DFT results

DFT (PBEsol) gives a lone Ru adatom at a square-microfaceted A step on Rh(111) (remark: functionals disagree on its spin) a closest Rh contact distance at the base of the step of 2.45 angstrom, a net Bader charge at the bottom of the step of 0.18 e and an absolute Hirshfeld spin moment at the foot of the step of 0.63 μ_B.
DFT (PBEsol) gives a single Ru adatom on one layer of pseudomorphic Rh on Cu(111) (remark: functionals disagree on its spin; the added element's arrangement is assumed) a nearest-neighbour distance to Rh at the preferred adsorption site of 2.34 angstrom, a perpendicular height over the clean surface's highest atom, in the most favorable site of 2.03 angstrom, a Bader charge at the preferred adsorption site of 0.21 e, an absolute Hirshfeld spin moment of the adatom at its most stable site of 0.00 μ_B and an energy in the hcp hollow less that in the fcc hollow of -0.155 eV.
r2SCAN+rVV10 gives a single W adatom on one layer of pseudomorphic Rh on Ru(0001) (remark: the added element's arrangement is assumed) a nearest-neighbour distance to Rh at the preferred adsorption site of 2.28 angstrom, a perpendicular height over the clean surface's highest atom, in the most favorable site of 1.67 angstrom, a Bader charge at the preferred adsorption site of 0.75 e, an absolute Hirshfeld spin moment of the adatom at its most stable site of 0.00 μ_B and an energy in the hcp hollow less that in the fcc hollow of -0.278 eV.